First-principles data

HSE gives Ge2SiC (P-4m2) (at 12 GPa) an electronic DOS in a window of about ±0.2 eV centered on the Fermi energy of 0.015 states/eV per atom.
DFT-LDA predicts that tetragonal ScMgAu2 (#123) has an electronic DOS in a window of about ±0.2 eV centered on the Fermi energy of 0.491 states/eV per atom.
GGA-PBEsol predicts that TiPtPdZn (I-4m2) has an electronic DOS in a window of about ±0.2 eV centered on the Fermi energy of 0.622 states/eV per atom, a mean Fermi velocity ⟨vF⟩ of 1.714 10⁵ m/s, a VRH shear modulus G of 71.98 GPa, an isotropic Young's modulus in the Voigt–Reuss–Hill (VRH) scheme of 192.6 GPa, a single-crystal elastic constant C11 of 241.9 GPa and a single-crystal elastic constant C12 of 182.8 GPa.
r2SCAN+SOC gives tetragonal YPt3P (#107) an electronic DOS in a window of about ±0.2 eV centered on the Fermi energy of 0.366 states/eV per atom.